Simulation summary

TiWSi2O8 (Imm2), 1 + 1 superlattice | DFT (r2SCAN) | mean distance from Ti to its 6 nearest neighbours: 1.994 Å